Computed values

With r2SCAN meta-GGA, we obtain for orthorhombic WTiO4 (tungsten titanium oxide) in No. 65 ((010)-plane biaxial strain: +1%) a cell volume per atom of 11.0 Å³ per atom.